Calculated properties

francium tin arsenide (FrSnAs) (space group P63mc) was studied in r2SCAN+rVV10, where its m_h* (ab plane) equals 0.47 m0 and its hole effective mass along the c axis equals 0.14 m0. magnesium hafnium tantalum nitride (Mg2HfTa3N6) (space group C2/m) was studied in r²SCAN, where its ω_p equals 3.81 eV, its RMS Fermi velocity equals 4.74 ×10⁵ m/s, its ρ·λ equals 17.6 ×10⁻¹⁶ Ω m², its smallest intraband plasma frequency equals 2.64 eV, its largest principal value of ω_p equals 4.67 eV and its figure of merit ρλ along the optimal transport axis equals 12.4 ×10⁻¹⁶ Ω m². Within r²SCAN, BaPPd2Sb (space group I4/mmm) is found to have an imaginary part of the interband dielectric function at 3 eV of 9.5 and an imaginary part of the interband dielectric function at 5 eV of 6.6. cesium lead fluoride (Cs3Pb2F7) (space group I4/mmm) was studied in r²SCAN, where its per-atom electron population of the occupied Cs(5p) states equals 5.9, its occupied Cs 5p band center relative to the valence band maximum equals -7.88 eV, its per-atom electron population of the occupied Pb(6s) states equals 1.9, its occupied Pb 6s band center relative to the valence band maximum equals -5.59 eV, its per-atom electron population of the occupied Pb(6p) states equals 0.7 and its occupied Pb 6p band center relative to the valence band maximum equals -4.58 eV. Within r2SCAN+rVV10, C24H20I8N2 (space group P-1) is found to have an E_form of 0.0 eV per atom. Within r²SCAN, zirconium tin telluride (ZrSnTe) (space group P4/nmm) is found to have a reflectance (λ = 450 nm) of 48 %, a reflectance (λ = 550 nm) of 48 %, a reflectance (λ = 633 nm) of 48 % and a reflectance (λ = 650 nm) of 48 %. Y2RuCu3Ga4 (space group P-4m2) was studied in r²SCAN, where its density of states at the Fermi level equals 0.38 per eV per atom. Y4MgZn2Ga intermetallic (space group R-3m) was studied in r²SCAN, where its ω_p equals 3.05 eV, its RMS Fermi velocity equals 3.27 ×10⁵ m/s, its ρ·λ equals 19.5 ×10⁻¹⁶ Ω m², its smallest intraband plasma frequency equals 2.94 eV, its largest principal value of ω_p equals 3.11 eV and its figure of merit ρλ along the optimal transport axis equals 18.7 ×10⁻¹⁶ Ω m². Ni8P2Si (space group Immm) was studied in r²SCAN, where its reflectance (λ = 450 nm) equals 47 %, its reflectance (λ = 550 nm) equals 56 %, its reflectance (λ = 633 nm) equals 62 % and its reflectance (λ = 650 nm) equals 63 %. Within r2SCAN+U, LiMn2Cr3O8 (space group R3m) is found to have an in-plane electron effective mass m*_ab of 1.4 m0 and an electron effective mass along the c axis of 0.94 m0. stephanite (Ag5S4Sb) was studied in r2SCAN shifted to the HSE06 gap, where its n (E ∥ a, λ = 589 nm) equals 3.27, its n_b(589 nm) equals 3.26 and its n_c(589 nm) equals 3.27. La2RuPt3Ga4 intermetallic (space group P-4m2) was studied in r²SCAN, where its calculated band gap including spin-orbit coupling equals 0.00 eV.